First-principles data

At the r2SCAN with broken-symmetry determinants level, OV⁰ with C at a back site in 3C-SiC strained by (−2%, −0.9%, −2%) shows an E_singlet − E_triplet of 0.12 eV.

At the r2SCAN broken-symmetry total energies level, diamond NV⁻ (cap Ge + back Ge, ¹³C abundance 0.57%) at strain ε = (+2, +2, −2)% shows an E_singlet − E_triplet of 0.033 eV.